First-principles data

At the DFT (PBEsol) level, TiTaRu2 (No. 123) shows a formation energy of -0.53 eV/atom. According to PET-OMat-S (machine-learned potential), Ti4HCl (P2/m) has a formation energy of -0.30 eV/atom. At the PBE+U level, Gd3Rh3Al8 (No. 71) shows a formation energy of -0.69 eV/atom. According to DFT-LDA, ordered InTe0.5Se0.25S0.25 (No. 156) (P3m1 site ordering, fraction of unlike pairs = 12%) (remark: doubtful: it includes the strain energy of another functional's geometry) has a formation energy of -0.40 eV/atom.